DFT results

## WMoSe$_4$ (R3m), carriers: holes
DFT-HSE06 results
HSE06 hole effective mass along the lightest direction: 0.65 m_e
largest principal hole effective mass (HSE06): 1.61 m_e
hole density-of-states effective mass (HSE06): 0.98 m_e
assured hole density-of-states effective mass (HSE06): 0.87 m_e
HSE06 hole complexity factor: 1.3
assured hole complexity factor calculated with the HSE06 hybrid functional: 1